Computed values

compound; system; method; remark; result
hydroxylated monoclinic ZrO2(-111) with 4.5 bridging OH nm⁻²; "reaction C4H9O2* + H* → C4H10O2 at a full inhibitor layer of butanal (bound by butanal + H* → C4H9O*; 3.0 per nm²), lateral cell area: 1.33 nm²"; transition-state theory on r²SCAN+rVV10; "this method missed its lab check on layers' densities and losses; the reference surface relaxed to a lower form"; log10 k in s⁻¹ for the product desorption step at 250 °C 1.8
amorphous SiO2 with 4.1 OH per nm²; "reaction O-H* + MoO2Cl2 → O-MoO2Cl* + HCl at a full inhibitor layer of 2,2,6,6-tetramethyl-3,5-heptanedione (enol) (bound by Hthd + OH* → C11H19O2* + H2O; 1.4 per nm²), less one molecule per cell,, 1.45 nm² cell, gas at 10 Pa"; transition-state theory on r²SCAN+rVV10; "not checked against measurements; one patch of a glass that a learned potential made; the slab has a lower form; with estimated vibrations"; "log10 k in s⁻¹ for the product desorption step at 400 °C 12.7; log10 of the reaction probability at 400 °C -1.7"
clean tungsten (110) surface; "reaction C5H7O2* + NH3 → Hacac + NH2* at a full inhibitor layer of acetylacetone (enol) (bound by Hacac → C5H7O2* + ½ H2; 2.7 per nm²), 1.48 nm² supercell, gas pressure 10 Pa"; transition-state theory on r²SCAN+rVV10; this method missed its lab check on layers' densities and losses; "log10 k in s⁻¹ for the product desorption step at 250 °C 3.1; log10 of the reaction probability at 250 °C -16.1"
amorphous HfO2 with 6.7 OH/nm²; "reaction C2H2N3* + H* → triazole at a full inhibitor layer of 1,2,4-triazole (bound by triazole + OH* → C2H2N3* + H2O; 4.2 per nm²), lateral cell area: 1.19 nm²"; transition-state theory on r²SCAN+rVV10; "this method missed its lab check on layers' densities and losses; one patch of a glass that a learned potential made; other bonds change too"; log10 k in s⁻¹ for the product desorption step at 250 °C 3.0
bare Ru(0001); "reaction C4H9S* → C4H8 + SH* at a full inhibitor layer of butanethiol (bound by BuSH → C4H9S* + ½ H2; 5.7 per nm²), 1.57 nm² cell"; transition-state theory on optB88-vdW//r²SCAN+rVV10; "r2SCAN+rVV10 missed its lab check on layers' densities and losses; the product isn't quite the equation's; with estimated vibrations"; log10 k in s⁻¹ for the product desorption step at 250 °C 10.9
amorphous TiO2 with 4.1 OH/nm²; "reaction O-H* + Hf(NMe2)4 → O-Hf(NMe2)3* + HNMe2 (Hf(NMe2)4 = tetrakis(dimethylamido)hafnium) at a full inhibitor layer of bis(dimethylamino)dimethylsilane (bound by SiMe2(NMe2)2 + H* → SiC4H12N* + C2H7N; 2.0 per nm²), less one molecule per cell,, 1.46 nm² supercell, gas pressure 10 Pa"; transition-state theory on optB88-vdW//r²SCAN+rVV10; "not checked against measurements; one patch of a glass that a learned potential made; with estimated vibrations"; log10 k in s⁻¹ for the product desorption step at 250 °C 12.9
Si(100)-(2×1), with one H on each dimer atom; reaction Si-H* + SiH3Cl → Si-Cl* + SiH4, 1.18 nm² cell, gas at 10 Pa; transition-state theory on HSE06-D3(BJ)//r²SCAN+rVV10; not checked against measurements; log10 k in s⁻¹ for the product desorption step at 250 °C 12.6
H-terminated 4H-SiC(0001) (one H per surface Si atom); reaction Si-H* + aniline → Si-NHPh* + H2, 0.98 nm² supercell, gas pressure 10 Pa; transition-state theory on optB88-vdW//r²SCAN+rVV10; "not checked against measurements; on the hexagonally stacked one of this polytype's two terraces"; log10 k in s⁻¹ for the product desorption step at 250 °C 12.0